First-principles data

Task: estimate the HSE06 result for the (100) B2 Ca2 O7 Si1 surface in No. 113 (film thickness 10.6 Å).
Answer: E_vac − E_VBM 7.09 eV

Task: estimate the HSE06 result for vanadium-site gold (10-fold site) in O7 Sr1 V3 in No. 59 (x_Au = 8.33%) (remark: doubtful).
Answer: computed maximum gap around the Fermi energy 0.917 eV, computed gap between the highest occupied and lowest unoccupied levels 0.917 eV, cell spin magnetic moment 6 Bohr magnetons and maximum site-projected spin moment 1.036 Bohr magnetons

Task: estimate the r2SCAN result for the neutral arsenic vacancy in As1 Au2 Ba2 Sn1 in No. 187 (24-atom simulation cell, with respect to the elemental phases) (remark: doubtful).
Answer: ΔEf 2.11 eV

Q: What does PBEsol give for Zr substituting for La in Na2LaBiTe4 in P2/m (1 in 4)?
A: The substitutional energy is 2.16 eV.